Crystal	Space group	Case	Functional	Remark	Result
dissociation H2SO3 ⇌ HSO3⁻ + H⁺ in water	-	ligand, in any protonation state: sulfite	ωB97M-V/SMD//B3LYP-D4 with 12 explicit outer waters plus a DLPNO-CCSD(T) correction found without them	the method's mean absolute error on like measurements is 1.0 log units	pKa (25 °C) -0.8
SiMe3(NMe2) adsorbed on bare TiN(111), ending in Ti	-	molecularly adsorbed at 1.08 per nm²	r2SCAN+rVV10	the slab's magnetism is unchecked; the slab's magnetism is probably much exaggerated; at best metastable, as a reacted form is lower in r2SCAN+rVV10	shortest C_ads–Ti_surf bond distance 2.61 Å; shortest N_ads–Ti_surf bond distance 2.42 Å; shortest H_ads–Ti_surf bond distance 2.19 Å; largest change in Si-N bond length on adsorption 0.071 Å; largest change in C-N bond length on adsorption 0.034 Å; largest change in C-H bond length on adsorption 0.030 Å
gas-phase reaction Zn(iPr)2 + NH3 → Zn(iPr)(NH2) + C3H8	-	-	r2SCAN-D4//PBE0-D3(BJ)	not checked against measurements; the barrier from the reactants' complex may be much higher	single-step enthalpy barrier at 298 K from separated reactants 93.8 kJ/mol
Si0.5Ge0.5(100) with 0.8 O atoms per nm² adsorbed onto its 2×1 phase of doubly Cl-occupied dimers (one Cl on each atom)	-	simulation cell with a 1.23 nm² cross-section parallel to the surface	r2SCAN+rVV10	a rebuilt layer, which a real surface needn't reach; one random arrangement of the alloy; this method missed its lab check on level shifts	change in vacuum level on surface modification, aligned to the potential in the slab interior 0.00 eV
aluminum arsenide	F-43m, #216	90-degree Shockley partial, Burgers vector 1/6⟨112⟩, line along ⟨110⟩, glide plane (111), core structure: glide set, with the single-period reconstruction, dipole array with cores 20 Å apart	DFT-r2SCAN	not checked against measurements	minimum relative change in atomic Voronoi volume at the As core, relative to bulk -5.8 %; max[(V_Voronoi − V_bulk)/V_bulk] over atoms at the As core 5.3 %
amorphous In2O3	-	O atom (neighbours In at 2.10 Å (which has 5 O), In at 2.10 Å (5 O), In at 2.10 Å (5 O); 3.16 Å from the defect) at an O vacancy (charge +2; the missing O was bonded to 3 In; nearest metals In at 2.1 Å, In at 2.1 Å, In at 2.3 Å, In at 3.5 Å and In at 3.6 Å), 1 eV broadening, energy scale calibrated to ZnO's measured peak	LAK with a full core hole on r2SCAN geometries	such values missed their lab check; a learned potential made the glass; includes a lasting rearrangement of the glass	O K-edge XANES onset energy at σ = 0.25 Mb 531.19 eV; O K-edge XAS intensity-weighted average energy (IWAE, 528–548 eV) 537.99 eV; O K-edge NEXAFS peak position (1st of 3) 532.6 eV; energy of the 2nd of 3 maxima in the oxygen K-edge X-ray absorption spectrum 536.9 eV; E_peak (O K-edge absorption, peak 3 of 3) 543.4 eV
amorphous oxide of In and Zn in the atomic ratio 1:5	-	O atom (bonded to 1 In and 3 Zn; 2.55 Å from the defect) at interstitial H (charge -1; as H on metal; nearest metals Zn at 1.6 Å, Zn at 1.7 Å, Zn at 2.7 Å, Zn at 2.7 Å and Zn at 2.8 Å)	LAK on r2SCAN geometries	such values missed their lab check; a learned potential made the glass; usually not the lowest form at this charge	¹⁷O NMR quadrupolar coupling parameter C_Q -2.37 MHz
isolated system of one neutral germanium atom and one neutral yttrium atom	-	lowest-lying state found, unrestricted orbitals	scalar-relativistic r2SCAN	-	expectation value of the total spin-squared operator S² at r = 2.2 Å 0.78
clean amorphous InGaZnO4	-	surface Zn atom (bonded to 3 O, and to Cl of the adsorbate; 1.7 Å below the adsorbate-free surface's top heavy atom) beside reacted SiHCl3 (split into Cl2HSi (on O and Zn) and Cl (on Ga)), coverage 0.86 × 10¹⁴ cm⁻²	PBEsol ΔSCF on r2SCAN+rVV10 geometries	its lab check passed, but had no case like this; one small patch, and a learned potential made the glass; other products may be lower	Zn 2p3/2 BE shift from the substrate signal 0.48 eV
clean W(110) surface	-	reaction MoCl5 → MoCl4* + Cl* at a full inhibitor layer of butyl(dimethylamino)dimethylsilane (bound by SiMe2(nBu)(NMe2) → SiC8H20N* + ½ H2; 2.0 per nm²), less one molecule per cell,, surface cell area 1.48 nm², p = 10 Pa	transition-state theory on r2SCAN+rVV10	not checked against measurements; from a constrained structure, not a true saddle; other bonds change too; with estimated vibrations	log10 of the backward rate constant (s⁻¹) at 400 °C 7.7
the reaction MoO2Cl2* + Si* → MoO2Cl* + SiCl* on Mo(110)	-	-	optB88-vdW//rev-vdW-DF2	the same calculation in rev-vdW-DF2 missed its lab check; only an estimate, as no saddle converged	activation energy relative to the separately adsorbed reactants 1.42 eV
the gas-phase reaction vtms → Si(CH2)(CH3)2 + C2H4	-	vtms: vinyltrimethylsilane, SiC5H12	r2SCAN-D4//PBE0-D3(BJ)	not checked against measurements	heat of reaction, ΔH, at 298 K 220.3 kJ/mol
CoSi2(111) (bare, Si-Co-Si termination)	-	-	r2SCAN ΔSCF on r2SCAN+rVV10 geometries	its lab check passed, but had no case like this	silicon 2p3/2 photoemission binding energy Eb of the bulk interior line, on a Fermi-referenced scale anchored to one measured line 99.39 eV
Pca2_1 Hf0.5Zr0.5O2:(Y,Ge) with 12.5% Y and 6.25% Ge on the cation sublattice and 3.12% charge-compensating V_O on the O sublattice	-	σ = 0, Hf13Zr13Y4Ge2O62 SQS (one configuration), monodomain, direction 1 = longest axis, direction 3 = +P defined from the fluorite structure	r2SCAN+rVV10	-	C33 (clamped-ion) 427 GPa
Σ83 (119)[1-10] symmetric tilt grain boundary in fcc Ag	-	-	DFT-r2SCAN	may include another fault beside the boundary; a lower structure may exist	closest Ag-Ag approach 2.76 Å
Si–N hydrolysis (cluster: Si(NH2)3-N(CH3)2, model for: SiCN, reagent and solvent: water)	-	associative pathway in pure water, 3 extra explicit H2O	ωB97M-V/SMD//B3LYP-D4	this method missed its lab check; ωB97M-V's Si-N barriers are far below those from measured etch rates	gas-phase electronic energy term in the Gibbs free energy barrier ΔG‡ at 25 °C 37.4 kJ/mol; continuum solvation contribution to the Gibbs energy of activation at 25 °C -37.7 kJ/mol; vibrational zero-point term in the activation Gibbs energy at T = 25 °C 8.0 kJ/mol; thermal correction to ΔH‡ at 25 °C (ZPE not included) -1.0 kJ/mol; −TΔS contribution to ΔG‡ at 25 °C 45.8 kJ/mol
non-crystalline In–Ga–Zn oxide with [In]:[Ga]:[Zn] = 1:1:2	-	O atom (bonded to 3 In; 2.70 Å from the defect) at an O vacancy holding two H (charge 0; as two H on metals; the missing O was bonded to 3 In and 1 Zn; nearest metals In at 2.1 Å, Zn at 2.3 Å, In at 2.5 Å, In at 2.6 Å and Zn at 3.4 Å)	HSE06 on r2SCAN geometries	such values missed their lab check; a learned potential made the glass; includes a lasting rearrangement of the glass	¹⁷O NMR quadrupolar coupling parameter C_Q 2.52 MHz
monoclinic HfO2	P21/c	Al on Hf's site next to a vacancy of O, charge 0, spin 1/2, on the O site with 3 Hf at a mean 2.08 Å, about C1 symmetry, nucleus: O with 1 Al at 1.84 Å and 2 Hf at 2.04 to 2.14 Å, 4.02 Å from the atom with the most spin	DD-PBE0 on HSE06 geometries	-	¹⁷O isotropic hyperfine coupling constant -11.4 MHz; anisotropic part b of the ¹⁷O hyperfine interaction (A∥ = a_iso + 2b) -1.46 MHz; ¹⁷O quadrupole coupling constant -1.45 MHz; atomic spin population (Voronoi partitioning) 0.026 electrons
amorphous Al2O3 with 7.2 OH per nm²	-	reaction C5H15N2OSi* + H* → C5H16N2OSi at a full inhibitor layer of tris(dimethylamino)(methyl)silane (bound by SiMe(NMe2)3 + H* → SiC5H15N2* + C2H7N; 1.8 per nm²), 1.11 nm² cell	transition-state theory on HSE06-D3(BJ)//r2SCAN+rVV10	r2SCAN+rVV10 missed its lab check on layers' densities and losses; one patch of a glass that a learned potential made; the slab has a lower form	Arrhenius activation energy of the forward reaction at 250 °C 0.69 eV; log10(kf/s⁻¹) at 250 °C 7.4; log10 of the backward rate constant (s⁻¹) at 250 °C 12.8; −kB d ln k_des/d(1/T) of the gaseous product at 250 °C 1.25 eV; base-10 logarithm of the product desorption rate constant in s⁻¹ at 250 °C 6.7
the gas-phase ligand exchange WCl5 + AlH3 → WHCl4 + AlH2Cl	-	-	PBE0-D3(BJ)//ωB97X-D3(BJ)	not checked against measurements; strong spin-orbit coupling is left out	reaction enthalpy ΔHr (298 K) -77.6 kJ/mol
non-crystalline In–Ga–Zn oxide with [In]:[Ga]:[Zn] = 1:3:2	-	O atom (neighbours Ga at 1.81 Å (which has 3 O), Ga at 1.90 Å (4 O), Zn at 2.09 Å (4 O); 2.7 Å from the defect) at an O vacancy (charge +2; the missing O was bonded to 2 Ga and 1 Zn; nearest metals Ga at 2.3 Å, Zn at 2.7 Å, Ga at 3.2 Å, Ga at 3.4 Å and Zn at 3.5 Å)	LAK ΔSCF on r2SCAN geometries	not checked against measurements; a learned potential made the glass; without the cell's charged background, about 0.2 eV higher per unit of positive charge	ΔEB(O 1s) with respect to the pristine-film O average 0.55 eV
the gas-phase reaction ZrCl3(NHiPr) → ZrCl3(NH2) + propene	-	-	ωB97M-V//PBE0-D3(BJ)	not checked against measurements	ΔrH(298 K) 77.1 kJ/mol; free energy change ΔG for the reaction at 298 K, 1 bar 18 kJ/mol; free energy change ΔG for the reaction at 500 K, 1 bar -24 kJ/mol; free energy change ΔG for the reaction at 700 K, 1 bar -66 kJ/mol
solid Si8H8O12 (SMILES O1[SiH]2O[SiH]3O[SiH]4O[SiH]1O[SiH]1O[SiH](O2)O[SiH](O3)O[SiH](O4)O1)	-	crystalline molecular solid, R-3 symmetry, primitive-cell Z = 1	r2SCAN+rVV10//rev-vdW-DF2	the same calculation in rev-vdW-DF2 missed its lab check on differences between like compounds	energy of sublimation in the static-lattice approximation 124.1 kJ/mol; ΔH_sub(298 K) 118.7 kJ/mol
α-PbO2 phase of TiO2 with 4 silicon in place of titanium per 8 formula units	-	one quasi-random structure, cell and atomic positions fully optimized	HSE06 on r2SCAN+rVV10 geometries	the same calculation in r2SCAN+rVV10 missed its lab check; these methods wrongly put other TiO2 phases below rutile; the α-PbO2-type cell's phonons weren't tested	total-energy difference (this phase minus rutile) 24.1 meV per formula unit